DFT results

| formula | symmetry | system | functional | remark | result |
|---|---|---|---|---|---|
| interstitial H near the interface of amorphous HfO2 on amorphous InGaZn4O7 | - | 1.1 Å into the amorphous HfO2 from interface 1, bonded to 1 O at charge +1, bonded to 1 Hf + 1 Zn at charge -1, Fermi level at the VBM of amorphous InGaZn4O7, against H2 molecules | HSE06 | one site in one model; not checked against measurements | formation energy (charge +1) -2.93 eV |
| Ge | Fd-3m | Al_Ge at the (111) intrinsic stacking fault, charge state 0, carrier included as in heavily doped material, relative to the bulk site | PBEsol on rescaled r²SCAN geometries (VASP) | not checked against measurements | site energy (0.4 Å from the fault's middle, in hexagonal stacking) -0.046 eV; site energy (2.9 Å from the fault's middle, in hexagonal stacking) -0.038 eV |
| low-density a-InGaZnO4 (ρ = 5.53 g/cm³) | - | In atom (neighbours O at 2.06, 2.08, 2.10, 2.21 and 2.40 Å; nearest metal Ga at 3.00 Å; 4.39 Å from the defect) at an O vacancy holding one H (charge 0; as H on metal; the missing O was bonded to 2 In and 1 Ga; nearest metals In at 1.9 Å, Ga at 2.0 Å, In at 2.2 Å, Zn at 3.9 Å and Zn at 3.9 Å) | r²SCAN | a learned potential made the glass; this form is never the stable one in HSE06 | net s spin on the atom (in its PAW sphere) 0.003 electrons; net p spin on the atom (in its PAW sphere) -0.001 electrons; net d spin on the atom (in its PAW sphere) 0.001 electrons |
| amorphous Si3N4 with surface densities of 4.3 NH2 and 4.3 NH per nm² | - | reaction [CH3O3S]* + HfCl4 → Cl* + [CH3O3S]HfCl3 at a full inhibitor layer of methanesulfonic acid (bound by MeSO3H + NH2* → CH3SO3* + NH3; 3.4 per nm²), 1.16 nm² supercell, gas pressure 10 Pa | transition-state theory on ωB97M-V//r²SCAN+rVV10 | not checked against measurements; from a constrained structure, not a true saddle; its edge-sharing tetrahedra may be unusually reactive; one patch of a glass that a learned potential made; the slab has a lower form; with estimated vibrations | Arrhenius activation energy of the reaction from the adsorbed state (250 °C) 1.96 eV; log10 of the rate constant of the reaction from the adsorbed state in s⁻¹ (250 °C) -5.7; log10 of the reverse rate constant in s⁻¹ (250 °C) 3.2; log10 of the reaction probability per collision (250 °C) -7.7 |
| clean (110) surface of RuAl | - | surface Ru atom (bonded to H, 6 Al and 4 Ru; level with the adsorbate-free surface's top heavy atom) beside intact adsorbed SiMe3(NMe2), adsorption density 1.00 nm⁻² | PBEsol ΔSCF on r²SCAN+rVV10 geometries | its lab check passed, but had no case like this | core-level Ru 3d5/2 binding-energy shift (relative to the substrate's own line) -0.05 eV |
| ZnF2(110) | - | ligand transfer F* + AlCl(CH3)2 → CH3* + AlFCl(CH3), which hands CH3 to a top Zn atom (originally bonded to 5 F), in-plane supercell area: 1.65 nm2 | r²SCAN+rVV10 | - | Bader charge of the reacting F atom at the transition state -0.85 e; Bader charge of the reacting Al atom at the transition state 2.51 e; Bader charge of the reacting C atom at the transition state -0.50 e |
| MgO | - | silver-on-magnesium substitution (AgMg), global-minimum configuration found for each charge state | HSE06 | the supercell may bias an open shell's anisotropy; not checked against measurements | isotropic principal value of the elastic dipole (positive if it expands the crystal) (charge +1, Fermi level at the valence band top) 5.9 eV |
| the gas-phase dissociative electron attachment e⁻ + AlCl(NHMe) → AlCl + NHMe⁻ | - | - | PBE0-D3(BJ)//ωB97X-D3(BJ) | not checked against measurements | thermochemical threshold energy at 0 K 1.92 eV |
| SiO2 on Si(001) (model 2) | - | O atom (bonded to 2 Si at 1.63 to 1.65 Å with an angle of 143°; 4.8 Å from the defect's centre; 0.6 Å into the amorphous SiO2 from the interface) at a regular Si-Si bond with added S (charge 0; 1.6 Å into the Si from the interface) in a stack | PBEsol ΔSCF on HSE06 geometries | atoms' shifts narrowly missed their lab check; one small model of the interface; the passivant doesn't stay bonded at the defect; the named bond stays whole, and another breaks | core-level O 1s binding-energy shift (relative to the same atom without the defect) -0.09 eV; initial-state part of the O 1s shift (relative to the same atom without the defect) -0.13 eV; final-state (screening) part of the O 1s shift (relative to the same atom without the defect) 0.04 eV |
| amorphous In-Ga-Zn oxide (In:Ga:Zn = 2:2:1) | - | O atom (bonded to 1 In, 1 Ga and 2 Zn at 1.90 to 2.26 Å), defect-free, quenched sample 1 | LAK on r²SCAN geometries | such values missed their lab check; a learned potential made the glass; the sign means little, as η is near 1 | quadrupole coupling C_Q of ¹⁷O -2.18 MHz |
| reactant complex of the gas-phase reaction Si(CH3)2(N(CH3)2)2 + Si(OH)(NH2)3 → Si(CH3)2(N(CH3)2)(OSi(NH2)3) + HN(CH3)2 | - | singlet; second reactant: a molecular model of a silanol on nitride; surface modeled: silicon nitride | r²SCAN-D4//ωB97X-D3(BJ) | not checked against measurements | enthalpy at 298 K relative to the separated reactants -37.2 kJ/mol |
| zinc-blende SiGe | - | cobalt-on-silicon substitution (CoSi), alloy with ordered site occupancies, energetically preferred defect structure taken separately for each charge | DD-r²SCAN | not checked against measurements | lowest principal value of the elastic dipole (positive if it expands the crystal) (charge -1, Fermi level at the valence band top) -5.3 eV; middle principal value of the elastic dipole (positive if it expands the crystal) (charge -1, Fermi level at the valence band top) 1.5 eV; highest principal value of the elastic dipole (positive if it expands the crystal) (charge -1, Fermi level at the valence band top) 1.5 eV |
| clean (110) facet of W | - | reaction [C4H10O3P]H* + Hf(NMe2)4 → [C4H10O3P]Hf(NMe2)3* + HNMe2 (Hf(NMe2)4 = tetrakis(dimethylamido)hafnium) at a full inhibitor layer of butylphosphonic acid (bound by BuPO3H2 → PC4H10O3* + ½ H2; 5.4 per nm²), less one molecule per cell,, 1.48 nm² supercell, gas pressure 10 Pa | transition-state theory on r²SCAN+rVV10 | not checked against measurements; a chelated product may be lower; a product has no bond to the surface, and might desorb; the reference layer relaxed to a lower form; with estimated vibrations | log10 of the reverse rate constant in s⁻¹ (250 °C) 10.1 |
| elementary step MoO2I2* → MoO2I* + I* on C-covered Mo(110) with 8.9 preadsorbed C atoms per nm² | - | periodic surface cell of 1.12 square nanometres | harmonic transition-state theory on RPBE//rev-vdW-DF2 | the layer has a lower arrangement that the search missed; the surface itself rearranges; the layer rearranges into a higher form than its reference, and a lower one may exist; may include a further rebuilding of the surface | log10 of the reaction probability per collision from the gas (300 °C, if the layer doesn't block it) 0.0 |
| defect-pyrochlore-type CaTiO3 | - | at zero stress | LDA | not checked against measurements; the defect-pyrochlore cell's phonons weren't tested | energy relative to the perovskite phase 1947.1 meV per formula unit |
| mitrofanovite Pt3Te4 | R-3m | after r2SCAN structural relaxation | HSE06 + Boltzmann transport with a constant mean free path | the same calculation in r2SCAN missed its lab check; without dispersion, so weakly bound layers or chains may lie too far apart; so anisotropic that a polycrystal's value can lie far from the mean | apparent carrier density from the size of the mean Hall coefficient at 295 K 1.46 ×10²² cm⁻³; Hall mobility at 295 K per nm of mean free path 1.94 cm²/(V s) |
| one Zn atom on suspended single-layer 1T-ZrS2 with a closest-spaced pair of V_S, one per face | - | at the first-order saddle point of the penetration path | r²SCAN+rVV10 | the spin state depends on the k-mesh | Hirshfeld moment of Zn 0.01 μB; net spin moment 0 μB |
| In-Ga-Zn oxide (amorphous, 2:1:1 metal atomic ratio) | - | O atom (bonded to 2 In and 2 Zn; 3.12 Å from the defect) at interstitial H (charge -1; as H on metal; nearest metals In at 1.8 Å, In at 2.3 Å, Zn at 2.4 Å, Zn at 3.0 Å and Zn at 3.1 Å) | LAK on r²SCAN geometries | such values missed their lab check; a learned potential made the glass; usually not the lowest form at this charge | quadrupole coupling C_Q of ¹⁷O -3.09 MHz |
| gaseous MgCl(NHtBu) | - | name: (tert-butylamido)chloromagnesium | ωB97M-V//ωB97X-D3(BJ) | - | change in the cation's energy on relaxing from the neutral's geometry -0.25 eV |
| the gas-phase ligand exchange TiI4 + Zn(C2H5)2 → Ti(C2H5)I3 + Zn(C2H5)I | - | - | transition-state theory with Eckart tunneling on r²SCAN-D4//ωB97X-D3(BJ) | not checked against measurements; part of the path wasn't followed, so the barrier may be higher; overstated, as the saddle lies below the reactants | log10 of the rate constant in cm³ molecule⁻¹ s⁻¹ (100 °C, high-pressure limit) -15.4; log10 of the rate constant in cm³ molecule⁻¹ s⁻¹ (200 °C, high-pressure limit) -15.4; log10 of the rate constant in cm³ molecule⁻¹ s⁻¹ (300 °C, high-pressure limit) -15.4; log10 of the rate constant in cm³ molecule⁻¹ s⁻¹ (400 °C, high-pressure limit) -15.3 |
| amorphous In-Ga-Zn oxide (In:Ga:Zn = 4:1:1) | - | - | r²SCAN | a learned potential made the glass | mean In-O bond length 2.181 Å; mean Ga-O bond length 1.909 Å; mean Zn-O bond length 2.029 Å; mean coordination number of In 5.53; mean coordination number of Ga 4.51; mean coordination number of Zn 4.32 |
| loss of OH from Ge(OH)2 to give Ge(OH) in the gas phase | - | - | PBE0-D3(BJ)//ωB97X-D3(BJ) | not checked against measurements | bond dissociation energy at 0 K 4.40 eV |
| reaction Al(acac)(CH3)* → Al(acac)* + CH3* on Al-terminated θ-CuAl2(001) precovered with 10.9 O per nm² | - | 1.46 nm² cell, acac: acetylacetonate | harmonic transition-state theory on r²SCAN+rVV10//rev-vdW-DF2 | the same calculation in rev-vdW-DF2 missed its lab check on clean surfaces' barriers; the surface itself rearranges; the layer rearranges into a lower form than its reference; an adsorbed state may be short-lived; the layer has a lower arrangement that the search missed; the barrier may be too high, as the path starts above the reactants' lowest state; counts from the reactant's rearranged layer; the top may be too high, as its layer is in a higher form than the reactant's; may include a further rebuilding of the surface; the path may rise further; only an estimate, as no saddle converged | log10 of the backward rate constant in s⁻¹ (300 °C, per site at unit coverages) -6.0 |
| reaction SiF2(NH2)2(g) + e⁻ → SiF(NH2)2⁺(g) + F⁻(g) + e⁻ | - | - | B2GP-PLYP-D3(BJ)//ωB97X-D3(BJ) | not checked against measurements | thermochemical threshold energy at 0 K 9.95 eV |